Relaxed structures from a DFT study of As on Se's site at the Se core of the 30° Shockley partial in ZnSe (F-43m)

They can include metastable forms and reference structures, such as a clean host or a free molecule. Learned potentials proposed many of the starting structures, and made any amorphous part.

The defect in the dipole's cell (AsSe287Zn288, charge +1), relaxed in r2SCAN:
576
Lattice="21.4935 -19.6491 0.9503 20.2659 19.6491 -1.1305 0 0 16.0278" pbc="T T T"
Se 11.007 9.375 -0.542
Zn 27.241 10.261 -0.52
Se 27.245 12.694 -0.48
Se 22.665 6.131 -0.352
Zn 17.982 6.897 -0.352
Zn 24.956 6.975 -0.413
Se 17.978 9.362 -0.381
Se 24.94 9.415 -0.429
Zn 13.331 10.174 -0.443
Zn 20.292 10.196 -0.377
Se 13.358 12.651 -0.438
Se 20.311 12.652 -0.353
Zn 15.687 13.455 -0.364
Zn 22.626 13.491 -0.383
Zn 22.727 3.685 -0.271
Se 22.669 15.943 -0.309
Zn 18.076 16.755 -0.265
Se 25.247 -0.425 -0.073
Zn 20.606 0.406 -0.093
Zn 27.491 0.464 -0.097
Zn 13.769 0.423 0.024
Se 16.16 -3.685 0.144
Zn 18.454 -2.865 0.081
Zn 25.428 -2.883 0.118
Se 30.206 -3.629 0.229
Se 13.917 -6.959 0.333
Zn 30.187 -6.133 0.321
Zn 11.563 -2.832 0.298
Zn 9.299 -6.148 0.537
Se 9.293 -3.72 0.603
Zn 32.558 -2.919 0.573
Se 37.234 -3.727 0.662
Zn 4.722 -2.858 0.761
Se 39.695 -0.432 0.813
Se 4.834 -0.406 0.897
Se 32.773 -0.421 0.857
Zn 37.417 0.412 0.86
Zn 9.389 0.339 0.998
Zn 2.554 0.428 0.972
Se 37.582 2.861 1.06
Zn 5.112 3.681 1.201
Zn 33.084 3.794 1.202
Se 33.066 6.21 1.27
Zn 30.744 0.667 1.401
Se 9.756 2.779 1.374
Zn 7.513 6.903 1.395
Se 30.755 3.033 1.45
Se 12.157 6.009 1.519
Zn 28.411 7.03 1.458
Se 28.408 9.454 1.47
Zn 26.082 13.498 1.538
Zn 12.139 3.461 1.561
Se 26.131 6.159 1.587
Zn 14.47 6.856 1.595
Zn 21.484 6.941 1.648
Se 14.49 9.337 1.563
Se 21.463 9.39 1.624
Zn 16.807 10.168 1.618
Zn 23.769 10.223 1.581
Se 16.837 12.635 1.638
Se 23.772 12.666 1.611
Se 16.964 2.839 1.718
Se 23.9 2.856 1.742
Zn 19.258 3.662 1.743
Zn 26.162 3.724 1.66
Se 19.181 6.113 1.658
Zn 19.158 13.467 1.656
Se 19.212 15.926 1.729
Zn 21.536 16.771 1.707
Se 21.782 -0.422 1.928
Se 28.709 -0.41 1.932
Zn 17.167 0.403 1.921
Zn 24.063 0.412 1.912
Se 14.894 -0.447 2.001
Se 24.251 -16.769 2.112
Zn 19.64 -15.946 2.136
Se 19.629 -3.684 2.093
Se 26.64 -3.676 2.143
Zn 21.93 -2.872 2.081
Se 19.7 -13.495 2.21
Se 26.658 -13.504 2.228
Zn 22.024 -12.673 2.191
Se 22.041 -10.216 2.212
Zn 17.415 -9.39 2.249
Zn 24.363 -9.409 2.226
Se 17.384 -6.946 2.229
Se 24.355 -6.945 2.189
Zn 26.675 -6.151 2.233
Zn 19.691 -6.134 2.179
Zn 14.989 -2.895 2.154
Zn 28.963 -2.898 2.188
Zn 15.123 -12.641 2.294
Se 29.017 -10.26 2.314
Se 15.103 -10.208 2.329
Se 31.354 -6.957 2.344
Zn 12.748 -6.135 2.338
Se 12.703 -3.706 2.292
Zn 31.338 -9.446 2.395
Zn 10.459 -9.39 2.48
Se 10.446 -6.964 2.527
Zn 33.691 -6.188 2.51
Se 33.737 -3.705 2.578
Zn 8.136 -2.874 2.622
Se 5.829 -3.716 2.746
Zn 36.091 -2.908 2.669
Se 36.239 -0.44 2.85
Zn 40.861 0.417 2.826
Se 8.236 -0.497 2.896
Zn 6.012 0.39 2.929
Zn 33.995 0.459 2.883
Se 1.386 -0.418 2.959
Zn 36.477 3.716 3.076
Se 6.248 2.844 3.214
Se 34.152 2.886 3.184
Zn 31.91 7.023 3.291
Zn 8.637 3.525 3.402
Se 8.666 6.039 3.405
Se 29.59 6.233 3.448
Zn 29.555 3.825 3.47
Zn 10.99 6.866 3.499
Se 11.004 9.358 3.457
Zn 27.235 10.251 3.487
Se 27.232 12.68 3.528
Se 13.418 2.8 3.641
Se 15.682 6.094 3.614
Zn 24.953 6.971 3.594
Se 17.984 9.374 3.625
Se 24.935 9.41 3.578
Zn 13.328 10.164 3.556
Zn 20.297 10.201 3.63
Se 13.356 12.644 3.566
Zn 15.685 13.452 3.641
Zn 22.627 13.491 3.625
Se 27.336 2.888 3.668
Zn 15.723 3.63 3.686
Zn 22.727 3.684 3.738
Se 22.661 6.129 3.654
Zn 17.993 6.914 3.654
Se 20.313 12.656 3.654
Se 22.666 15.942 3.699
Zn 18.076 16.754 3.74
Se 20.442 2.849 3.761
Se 11.41 -0.518 3.913
Se 18.329 -0.425 3.939
Se 25.247 -0.426 3.933
Zn 20.611 0.404 3.92
Zn 27.491 0.463 3.91
Zn 13.636 0.355 3.966
Se 20.768 -16.779 4.132
Zn 23.101 -15.947 4.117
Se 23.12 -3.684 4.098
Zn 18.453 -2.871 4.091
Zn 25.428 -2.884 4.125
Se 23.169 -13.491 4.192
Zn 18.564 -12.665 4.222
Zn 25.5 -12.682 4.223
Se 18.566 -10.217 4.249
Se 25.527 -10.216 4.235
Zn 20.882 -9.402 4.216
Se 20.862 -6.948 4.186
Zn 16.216 -6.137 4.238
Zn 23.175 -6.143 4.185
Se 16.161 -3.695 4.162
Se 30.206 -3.628 4.235
Se 16.245 -13.491 4.285
Zn 13.941 -9.392 4.341
Zn 27.856 -9.42 4.297
Se 13.913 -6.959 4.334
Se 27.864 -6.941 4.251
Zn 30.188 -6.132 4.327
Zn 11.551 -2.868 4.336
Se 11.626 -10.202 4.466
Zn 9.28 -6.153 4.551
Se 9.264 -3.737 4.614
Zn 32.558 -2.918 4.58
Se 37.234 -3.729 4.667
Zn 4.719 -2.865 4.772
Se 39.697 -0.432 4.82
Se 4.811 -0.412 4.913
Se 32.773 -0.421 4.864
Zn 37.418 0.412 4.867
Zn 2.538 0.429 4.976
Se 37.582 2.861 5.068
Zn 5.092 3.688 5.202
Zn 33.083 3.794 5.209
Se 33.065 6.209 5.278
Zn 30.744 0.667 5.408
Se 9.894 2.783 5.448
Zn 7.505 6.922 5.371
Se 30.755 3.032 5.457
Se 12.182 6.095 5.531
Zn 28.41 7.025 5.465
Se 28.406 9.449 5.478
Zn 26.087 13.506 5.545
Zn 12.207 3.622 5.593
Se 26.13 6.156 5.593
Zn 14.503 6.901 5.606
Se 14.5 9.371 5.572
Se 21.465 9.392 5.632
Zn 16.819 10.185 5.625
Zn 23.771 10.226 5.588
Se 16.842 12.649 5.645
Se 23.776 12.671 5.619
Se 16.946 2.847 5.717
Se 23.901 2.854 5.749
Zn 19.246 3.665 5.745
Zn 26.162 3.722 5.667
Se 19.181 6.118 5.666
Zn 21.485 6.943 5.656
Zn 19.163 13.473 5.663
Se 19.213 15.931 5.736
Zn 21.536 16.774 5.715
Zn 10.29 0.326 5.822
Se 21.786 -0.423 5.938
Se 28.709 -0.41 5.938
Zn 17.138 0.403 5.917
Zn 24.065 0.411 5.92
Se 14.861 -0.432 5.975
Se 24.238 -16.768 6.12
Zn 19.64 -15.946 6.144
Se 19.63 -3.686 6.103
Zn 21.931 -2.874 6.089
Se 19.7 -13.495 6.219
Se 26.652 -13.498 6.227
Zn 22.024 -12.674 6.2
Se 22.041 -10.217 6.219
Zn 24.363 -9.41 6.234
Se 17.384 -6.95 6.239
Se 24.355 -6.946 6.197
Zn 26.675 -6.152 6.242
Zn 19.691 -6.136 6.187
Se 26.64 -3.677 6.151
Zn 14.983 -2.871 6.159
Zn 28.963 -2.897 6.195
Zn 15.121 -12.641 6.3
Se 15.101 -10.208 6.335
Se 29.015 -10.248 6.309
Zn 17.414 -9.393 6.258
Se 31.356 -6.958 6.348
Se 12.713 -3.733 6.308
Zn 31.341 -9.449 6.396
Zn 12.751 -6.159 6.352
Zn 10.458 -9.401 6.486
Se 10.446 -6.977 6.529
Zn 33.692 -6.189 6.515
Se 33.738 -3.706 6.584
Zn 8.153 -2.869 6.647
Zn 36.091 -2.909 6.675
Se 5.841 -3.705 6.755
Zn 40.86 0.417 6.836
Se 8.206 -0.441 6.868
Se 36.239 -0.44 6.856
Zn 5.972 0.458 6.913
Zn 33.996 0.46 6.89
Se 1.386 -0.416 6.972
Zn 36.477 3.717 7.083
Se 6.27 2.891 7.203
Se 34.152 2.887 7.191
Zn 31.91 7.023 7.3
Zn 8.66 3.65 7.368
Se 8.66 6.119 7.395
Zn 29.557 3.825 7.477
Se 29.59 6.233 7.456
Zn 10.999 6.899 7.518
Se 11.007 9.383 7.469
Zn 27.236 10.253 7.493
Se 27.235 12.683 7.534
Se 13.445 2.838 7.633
Se 15.689 6.113 7.628
Zn 24.954 6.971 7.601
Se 17.988 9.383 7.633
Se 24.936 9.411 7.584
Zn 13.333 10.18 7.569
Zn 20.301 10.206 7.637
Se 13.358 12.655 7.576
Zn 15.689 13.458 7.65
Zn 22.629 13.495 7.631
Se 27.337 2.887 7.675
Zn 15.753 3.656 7.704
Zn 22.723 3.684 7.742
Se 22.663 6.129 7.661
Zn 18.002 6.925 7.663
Se 20.315 12.661 7.661
Se 22.669 15.946 7.705
Zn 18.077 16.756 7.749
Se 20.437 2.851 7.761
Se 18.319 -0.421 7.934
Se 25.249 -0.426 7.941
Zn 20.604 0.405 7.923
Zn 27.493 0.463 7.918
Se 11.461 -0.463 7.97
Zn 13.708 0.411 7.971
Se 20.767 -16.779 8.14
Zn 23.099 -15.947 8.13
Se 23.121 -3.685 8.106
Zn 18.45 -2.867 8.096
Zn 25.429 -2.884 8.132
Se 23.172 -13.49 8.2
Zn 18.563 -12.664 8.23
Zn 25.505 -12.685 8.233
Se 25.529 -10.219 8.243
Zn 20.882 -9.403 8.223
Se 20.862 -6.949 8.194
Zn 16.215 -6.132 8.243
Zn 23.175 -6.143 8.193
Se 16.158 -3.69 8.165
Se 30.207 -3.628 8.241
Se 16.244 -13.49 8.293
Se 18.565 -10.216 8.258
Zn 27.86 -9.429 8.308
Se 13.916 -6.965 8.349
Se 27.866 -6.946 8.258
Zn 30.188 -6.132 8.331
Zn 11.544 -2.875 8.305
Zn 13.942 -9.396 8.351
Se 11.626 -10.202 8.475
Zn 9.289 -6.166 8.55
Se 9.275 -3.744 8.617
Zn 32.559 -2.919 8.586
Se 37.235 -3.724 8.676
Zn 4.722 -2.857 8.774
Se 39.695 -0.43 8.828
Se 4.829 -0.404 8.912
Se 32.773 -0.421 8.871
Zn 37.416 0.413 8.874
Zn 9.4 0.336 9.013
Zn 2.55 0.429 8.986
Se 37.581 2.862 9.075
Zn 5.112 3.684 9.213
Zn 33.084 3.794 9.217
Se 33.066 6.21 9.285
Zn 30.745 0.668 9.416
Se 9.809 2.784 9.373
Zn 7.51 6.91 9.408
Se 30.756 3.033 9.465
Se 12.16 6.057 9.535
Zn 28.411 7.028 9.472
Se 28.407 9.452 9.484
Zn 12.174 3.559 9.591
Se 26.131 6.158 9.601
Zn 14.48 6.886 9.619
Se 14.493 9.361 9.581
Se 21.466 9.393 9.639
Zn 16.814 10.18 9.634
Zn 23.771 10.224 9.595
Se 23.773 12.668 9.625
Zn 26.082 13.5 9.552
Se 16.955 2.85 9.726
Zn 26.163 3.724 9.672
Se 19.186 6.12 9.673
Zn 21.488 6.944 9.664
Se 16.841 12.645 9.653
Zn 19.162 13.472 9.67
Se 19.214 15.931 9.743
Zn 21.539 16.773 9.722
Se 23.902 2.855 9.751
Zn 19.253 3.668 9.753
Se 21.784 -0.423 9.94
Se 28.711 -0.41 9.946
Zn 17.147 0.405 9.922
Zn 24.064 0.412 9.925
Se 14.87 -0.421 9.983
Se 24.25 -16.768 10.125
Se 19.629 -3.686 10.107
Zn 21.93 -2.873 10.095
Zn 19.638 -15.946 10.151
Se 19.7 -13.495 10.225
Se 26.656 -13.501 10.24
Zn 22.024 -12.672 10.206
Se 22.042 -10.216 10.226
Zn 24.364 -9.409 10.24
Se 17.381 -6.942 10.249
Se 24.356 -6.945 10.204
Zn 26.676 -6.15 10.247
Zn 19.691 -6.135 10.193
Se 26.641 -3.676 10.157
Zn 14.974 -2.865 10.156
Zn 28.964 -2.898 10.202
Zn 15.122 -12.64 10.309
Se 29.017 -10.254 10.325
Se 15.102 -10.206 10.346
Zn 17.413 -9.387 10.267
Se 12.7 -3.711 10.307
Zn 31.336 -9.437 10.406
Se 31.354 -6.949 10.356
Zn 12.747 -6.137 10.353
Zn 10.458 -9.393 10.494
Se 10.445 -6.968 10.54
Zn 33.692 -6.185 10.525
Se 33.738 -3.702 10.593
Zn 8.136 -2.87 10.63
Zn 36.092 -2.907 10.683
Se 5.829 -3.715 10.76
Zn 40.862 0.417 10.841
Se 8.237 -0.492 10.908
Se 36.24 -0.439 10.864
Zn 6.013 0.394 10.939
Zn 33.996 0.46 10.897
Se 1.387 -0.416 10.976
Zn 36.477 3.716 11.091
Se 6.261 2.848 11.217
Se 34.152 2.887 11.199
Zn 31.911 7.026 11.306
Zn 8.655 3.53 11.394
Se 8.665 6.047 11.411
Zn 29.556 3.827 11.484
Se 29.591 6.235 11.462
Zn 10.982 6.893 11.513
Se 11.001 9.379 11.47
Zn 27.237 10.253 11.501
Se 27.234 12.683 11.542
Se 13.414 2.827 11.629
Se 15.685 6.103 11.632
Zn 24.956 6.973 11.609
Se 17.987 9.378 11.64
Se 24.937 9.412 11.593
Zn 13.329 10.173 11.577
Zn 20.3 10.204 11.644
Se 13.357 12.651 11.583
Zn 22.63 13.493 11.639
Se 27.336 2.889 11.682
Zn 15.722 3.639 11.7
Zn 22.732 3.685 11.746
Se 22.664 6.131 11.67
Zn 17.996 6.919 11.668
Se 20.315 12.659 11.669
Zn 15.687 13.456 11.657
Se 22.67 15.944 11.714
Se 20.45 2.85 11.762
Zn 18.077 16.756 11.755
Se 11.414 -0.508 11.919
Se 18.326 -0.424 11.937
Se 25.247 -0.426 11.947
Zn 20.61 0.405 11.929
Zn 27.491 0.464 11.924
Zn 13.632 0.38 11.955
Se 20.769 -16.779 12.146
Zn 23.101 -15.947 12.131
Se 23.121 -3.684 12.112
Zn 18.45 -2.869 12.1
Zn 25.429 -2.884 12.14
Se 23.17 -13.49 12.206
Zn 18.565 -12.665 12.237
Zn 25.501 -12.681 12.237
Se 25.528 -10.215 12.249
Zn 20.884 -9.402 12.23
Se 20.863 -6.948 12.2
Zn 23.176 -6.143 12.199
Se 16.15 -3.671 12.172
Se 16.246 -13.491 12.3
Se 18.567 -10.216 12.263
Zn 27.858 -9.419 12.312
Se 27.865 -6.94 12.265
Zn 16.211 -6.118 12.253
Zn 30.189 -6.13 12.343
Se 30.207 -3.626 12.25
Zn 11.552 -2.857 12.342
Zn 13.941 -9.385 12.358
Se 13.912 -6.95 12.354
Se 11.627 -10.199 12.482
Zn 9.282 -6.149 12.561
Se 9.267 -3.732 12.624
Zn 32.559 -2.918 12.594
Se 37.235 -3.726 12.683
Zn 4.723 -2.862 12.786
Se 39.698 -0.431 12.835
Se 4.818 -0.409 12.928
Se 32.772 -0.42 12.878
Zn 37.418 0.413 12.882
Zn 2.543 0.43 12.991
Se 37.583 2.861 13.082
Zn 5.1 3.687 13.207
Zn 33.083 3.795 13.224
Se 33.066 6.211 13.292
Zn 30.744 0.668 13.423
Se 9.894 2.812 13.441
Zn 7.508 6.921 13.384
Se 30.755 3.034 13.472
Se 12.172 6.112 13.529
Zn 28.412 7.03 13.48
Se 28.409 9.455 13.492
Zn 12.237 3.631 13.646
Se 26.133 6.159 13.608
Zn 14.495 6.895 13.627
Se 14.501 9.367 13.589
Se 21.466 9.394 13.646
Zn 16.818 10.182 13.64
Zn 23.773 10.229 13.603
Se 23.779 12.674 13.633
Zn 26.09 13.509 13.559
Se 16.981 2.842 13.703
Zn 26.163 3.724 13.681
Se 19.183 6.118 13.679
Zn 21.487 6.945 13.671
Se 16.842 12.646 13.66
Zn 19.163 13.472 13.677
Zn 21.537 16.774 13.729
Zn 10.28 0.372 13.803
Se 23.902 2.856 13.762
Zn 19.271 3.668 13.752
Se 19.214 15.93 13.75
Se 21.785 -0.422 13.948
Zn 17.151 0.402 13.919
Zn 24.064 0.413 13.932
Se 14.856 -0.39 13.99
Se 28.709 -0.409 13.953
Se 24.243 -16.768 14.131
Se 19.629 -3.684 14.113
Zn 21.93 -2.872 14.1
Zn 19.642 -15.946 14.158
Se 19.702 -13.495 14.232
Se 26.654 -13.499 14.24
Zn 22.026 -12.674 14.214
Se 22.043 -10.217 14.233
Zn 24.365 -9.41 14.249
Se 17.384 -6.944 14.248
Se 24.356 -6.946 14.212
Zn 19.692 -6.133 14.199
Se 26.641 -3.676 14.165
Zn 28.963 -2.897 14.21
Zn 14.983 -2.845 14.176
Zn 15.122 -12.639 14.314
Se 15.102 -10.205 14.35
Se 29.016 -10.248 14.324
Zn 17.415 -9.389 14.27
Zn 26.676 -6.152 14.258
Se 12.713 -3.707 14.325
Zn 31.341 -9.447 14.415
Se 31.355 -6.956 14.365
Zn 12.753 -6.14 14.37
Zn 10.461 -9.392 14.501
Se 10.45 -6.965 14.543
Zn 33.692 -6.187 14.532
Se 33.738 -3.704 14.6
Zn 8.16 -2.866 14.657
Zn 36.091 -2.908 14.69
Se 5.847 -3.701 14.769
Se 8.223 -0.438 14.876
Se 36.239 -0.439 14.87
Zn 40.863 0.417 14.85
Zn 5.982 0.458 14.928
Zn 33.995 0.46 14.904
Se 1.388 -0.416 14.986
Zn 36.477 3.717 15.097
Se 6.267 2.89 15.214
Se 34.152 2.887 15.205
Zn 31.911 7.026 15.314
Zn 8.656 3.65 15.37
Se 8.661 6.119 15.409
Zn 29.556 3.826 15.491
Se 29.591 6.235 15.47
Zn 11.006 6.886 15.535
As 13.406 2.864 15.637
Se 15.671 6.053 15.636
Se 27.336 2.889 15.69
Zn 15.738 3.549 15.686
Se 20.442 2.851 15.777
Se 18.32 -0.42 15.946
Se 11.48 -0.395 15.964
Zn 23.103 -15.948 16.142
Se 23.119 -3.683 16.118
Se 20.77 -16.779 16.154
Se 23.173 -13.491 16.214
Zn 18.564 -12.665 16.243
Zn 25.508 -12.687 16.247
Zn 20.883 -9.402 16.236
Se 20.862 -6.948 16.206
Zn 23.175 -6.142 16.206
Se 16.245 -13.49 16.305
Se 18.566 -10.216 16.268
Se 25.53 -10.22 16.258
Zn 27.862 -9.432 16.324
Se 27.865 -6.948 16.274
Zn 16.218 -6.13 16.254
Zn 13.943 -9.392 16.364
Se 11.627 -10.198 16.489
